r²SCAN shifted to the HSE06 gap predicts that SrCuScTeS2 (Cmcm) has a computed onset above band gap of 1.06 eV, an onset of direct absorption at 10 per μm of 2.52 eV, a direct absorption at 589 nm of 2.4 per μm and an efficiency of an ideal solar cell 0.5 μm thick by direct absorption of 17.7 %.